Computed values

HfIrCu (No. 63) / GGA-PBEsol / Debye temperature ΘD from the average sound velocity 291.8 K
In5N3As2 (C2) / PET-OMat-S (machine-learned potential) (remark: without LO-TO splitting) / ω_max(Γ) 477 1/cm
TiSn3S7Se (No. 160) / WC / electron effective mass m* 0.65 m0
PuIn (P4/mmm) / GGA-PBEsol / D_calc 12.49 g/cm^3 / mean nearest-neighbour (NN) spacing 3.118 Å / unit-cell parameter a 3.118 Å / unit cell dimension c 4.906 Å / mean bond length between the In site and its 2 nearest neighbours 3.118 Å
Al5Ga3Sb4As4 (No. 8) / r²SCAN / electron effective mass m* 0.20 m0
Al3BiTe2 (I4/mmm), on the lattice of In3BiTe2 / AM05 / average DOS within approximately ±0.2 eV of the Fermi level 0.416 states/eV per atom
C (C2/m), +0.5% uniaxial strain along [100] / MACE-MPA-0 (machine-learned potential) / E_strain 0.547 meV/atom / uniaxial normal stress (compression negative) 5.683 GPa
Mg2La2Sb2P (I4/mmm) / MACE-MPA-0 (machine-learned potential) / bulk elastic modulus 53 GPa
TaCu2 (Fd-3m) / DFT-LDA / average DOS within approximately ±0.2 eV of the Fermi level 1.695 states/eV per atom
ZrPt6Al (No. 123) / MACE-MPA-0 (machine-learned potential) / cell volume per atom 15.8 Å³ per atom
Ti2OF5 (No. 44) / SevenNet-l3i5 (machine-learned potential) / cell volume per atom 14.9 Å³ per atom
V2TiMoS8 (No. 25) / DFT-LDA / magnetization M 0.09 μB per atom
C4H6N6O3 (No. 15), at 3 GPa / TASK (remark: doubtful) / orientationally averaged effective hole mass (harmonic average) 3.748 m0
stannite-type Cu2ZnSiTe4, -1.5% biaxial strain in the (110) plane / PET-OMat-S (machine-learned potential) / E_strain 3.611 meV/atom / average in-plane normal stress (+ tensile, − compressive) -1.446 GPa
3R-NbS2 (R3m), +3% uniaxial strain along [11-20], other dimensions held / rev-vdW-DF2 (remark: doubtful: the average over energy may be far from the value at the Fermi level itself, and can even change the other way) / average DOS within approximately ±0.2 eV of the Fermi level 0.978 states/eV per atom
CsInTlBi (No. 160), on the lattice of CsLiTlBi / r²SCAN / theoretical Eg 0.31 eV